Simulation summary

the (101) Mn₂Pd₃ surface (I4/mmm, No. 139) (9.0-Å-thick slab) was studied in DFT (r2SCAN) (remark: not the ground state), where its mean distance to the nearest neighbour equals 2.599 Å, its distance between the film's outermost nuclei equals 8.123 Å and its shortest distance between two atoms equals 2.549 Å.